Simulation summary

Compound  Space group  Functional  Remark  Total magnetic moment per atom [μB per atom]
ScSi2O6  #15  r²SCAN  the magnetic order is undecided  0.06